First-principles data

A recoil event initiated on the boron sublattice of boron nitride in F-43m (4-fold coordinated by N, 184 atoms in the cell, 0 K, knock-on direction ≈3° from [111] and 3° from an outward bond vector, N atom 1.6 Å ahead and 0.1 Å off that line) was studied in r2SCAN molecular dynamics, where its max. PKA displacement (E_PKA = 11.9 eV) equals 0.66 Å, its max. PKA displacement (E_PKA = 17.2 eV) equals 0.80 Å, its max. PKA displacement (E_PKA = 24.8 eV) equals 0.92 Å, its max. PKA displacement (E_PKA = 29.7 eV) equals 0.95 Å, its max. PKA displacement (E_PKA = 35.7 eV) equals 0.88 Å and its max. PKA displacement (E_PKA = 39.1 eV) equals 0.84 Å.
A recoil event initiated on the nitrogen sublattice of gallium nitride in P63mc (wurtzite phase, PKA bonded to 4 Ga, 192 atoms, T = 0 K, launched ~3° off [000-1] and 3° off the vector to a bonded neighbor, aimed to miss the Ga atom 1.9 Å ahead by 0.1 Å) was studied in r2SCAN molecular dynamics, where its max. PKA displacement (E_PKA = 11.9 eV) equals 1.45 Å, its max. PKA displacement (E_PKA = 14.3 eV) equals 1.53 Å, its max. PKA displacement (E_PKA = 17.2 eV) equals 1.61 Å, its max. PKA displacement (E_PKA = 20.6 eV) equals 1.68 Å, its max. PKA displacement (E_PKA = 24.8 eV) equals 1.75 Å and its max. PKA displacement (E_PKA = 29.7 eV) equals 1.81 Å.
A recoil event initiated on the oxygen sublattice of disilicon dinitride oxide (Si2N2O-type structure (a > b > c), 2 Si neighbours, 200 atoms, 0 K, knock-on launched ≈3° from [001], 79° off the nearest bonded-neighbour direction, 0.2 Å impact parameter with the O atom 4.8 Å ahead) was studied in r2SCAN molecular dynamics, where its max. PKA displacement (E_PKA = 11.9 eV) equals 1.93 Å, its max. PKA displacement (E_PKA = 14.3 eV) equals 2.26 Å and its max. PKA displacement (E_PKA = 15.7 eV) equals 2.76 Å.
Within r2SCAN molecular dynamics, a recoil event initiated on the oxygen sublattice of hafnia (P2₁/c baddeleyite, a < b < c, β = 99°, CN = 3 (Hf), 192-atom box at 0 K, primary knock-on aimed ~3° off [-100], 59° from any bond direction, straight-line track 1.0 Å from the Hf atom lying 3.4 Å ahead) (remark: the pseudopotentials are a few % off in the closest collision) is found to have a max. PKA displacement (E_PKA = 39.1 eV) of 3.16 Å and a max. PKA displacement (E_PKA = 42.8 eV) of 2.89 Å.
Within r2SCAN molecular dynamics, a recoil event initiated on the gallium sublattice of As2 Ga1 In1 (ZB with CuAu ordering, 4 As nearest neighbours, 144-atom cell, 0 K, PKA direction ~3° off [111], 5° off the nearest-neighbour bond, straight-line miss distance 0.2 Å at the As atom 2.5 Å ahead) is found to have a max. PKA displacement (E_PKA = 15.7 eV) of 1.07 Å and a max. PKA displacement (E_PKA = 17.2 eV) of 1.10 Å.
Within r2SCAN molecular dynamics, a recoil event initiated on the arsenic sublattice of aluminum arsenide in F-43m (struck atom coordinated to 4 Al, 144 atoms per cell, 0 K, momentum transfer along [0.75 0.4 1], 54° off the direction to a bonded atom, As lying 3.8 Å downrange at a lateral offset of 1.4 Å) is found to have a max. PKA displacement (E_PKA = 17.2 eV) of 6.08 Å.